Simulation summary

r2SCAN+rVV10 gives the reaction RuCpEt(CO)2 → Ru(C5H5)(CO)2* + Et* (RuCpEt(CO)2 = dicarbonyl(cyclopentadienyl)(ethyl)ruthenium) at a full inhibitor layer of aniline (bound by aniline → C6H6N* + ½ H2; 4.5 per nm²) on pristine (100) surface of TiN (1.78 nm² cell) (remark: not checked against measurements; from a constrained structure, not a true saddle; the inhibitors move aside, over an unknown barrier) an apparent activation energy relative to the separated reactants of 3.89 eV, an activation energy E_a referenced to the adsorbed state of 4.38 eV and a change in transition-state energy on inhibition, inhibited minus uninhibited, most favourable site on each surface of 4.22 eV.
ωB97M-V//r2SCAN+rVV10 gives the reaction [C5H7O2]* + Hf(MeCp)2Me2 → Me* + [C5H7O2]Hf(MeCp)2Me* (Hf(MeCp)2Me2 = dimethylbis(methylcyclopentadienyl)hafnium) at a full inhibitor layer of acetylacetone (enol) (bound by Hacac + OH* → C5H7O2* + H2O; 3.3 per nm²) on non-crystalline HfO2 with 6.7 surface OH groups per square nanometer (1.19 nm² cell) (remark: not checked against measurements; from a constrained structure, not a true saddle; one patch of a glass that a learned potential made) an apparent activation energy relative to the separated reactants of 2.00 eV and an activation energy E_a referenced to the adsorbed state of 2.83 eV.
rev-vdW-DF2//r2SCAN+rVV10 gives the reaction RuCpEt(CO)2 → Ru(C5H5)Et(CO)* + CO* (RuCpEt(CO)2 = dicarbonyl(cyclopentadienyl)(ethyl)ruthenium) at a full inhibitor layer of aniline (bound by aniline → C6H6N* + ½ H2; 5.4 per nm²), less one molecule per cell, on Cu (111), bare (1.48 nm² cell) (remark: not checked against measurements; a lower path may exist; a surface atom is drawn up, over an unknown barrier; from a constrained structure, not a true saddle; the inhibitors move aside, over an unknown barrier) an apparent activation energy relative to the separated reactants of 3.04 eV, an activation energy E_a referenced to the adsorbed state of 3.55 eV and a change in transition-state energy on inhibition, inhibited minus uninhibited, most favourable site on each surface of 3.21 eV.
optB88-vdW//r2SCAN+rVV10 gives the reaction [C5H14NSi]* + HfCp2Me2 → Me* + [C5H14NSi]Hf(C5H5)2Me* (HfCp2Me2 = bis(cyclopentadienyl)dimethylhafnium) at a full inhibitor layer of (dimethylamino)trimethylsilane (bound by SiMe3(NMe2) → SiC5H14N* + ½ H2; 1.9 per nm²) on Ru (0001), bare (1.57 nm² cell) (remark: not checked against measurements; from a constrained structure, not a true saddle) an apparent activation energy relative to the separated reactants of 0.48 eV and an activation energy E_a referenced to the adsorbed state of 1.24 eV.
rev-vdW-DF2//r2SCAN+rVV10 predicts that the reaction [C2H6N]* + AlMe3 → Me* + [C2H6N]AlMe2 (AlMe3 = trimethylaluminium) at a full inhibitor layer of bis(dimethylamino)dimethylsilane (bound by SiMe2(NMe2)2 → SiC4H12N* + C2H6N*; 1.3 per nm²) on bare W(110) (1.48 nm² cell) (remark: not checked against measurements; from a constrained structure, not a true saddle; the top may be a constrained point on the way into the layer) has an apparent activation energy relative to the separated reactants of 0.01 eV.
rev-vdW-DF2//r2SCAN+rVV10 gives the reaction [C2F3O2]* + HfCp(NMe2)3 → NMe2* + [C2F3O2]Hf(C5H5)(NMe2)2 (HfCp(NMe2)3 = (cyclopentadienyl)tris(dimethylamido)hafnium) at a full inhibitor layer of CF3COOH (bound by CF3COOH + OH* → C2O2F3* + H2O; 3.4 per nm²), less one molecule per cell, on amorphous SiO2 with 4.1 OH per nm² (1.45 nm² cell) (remark: not checked against measurements; one patch of a glass that a learned potential made; the slab has a lower form) an apparent activation energy relative to the separated reactants of 0.96 eV, an activation energy E_a referenced to the adsorbed state of 1.62 eV, an energy change of reaction from isolated reactants to adsorbed products of -1.30 eV and a reaction energy between isolated reactants and isolated products of -0.85 eV.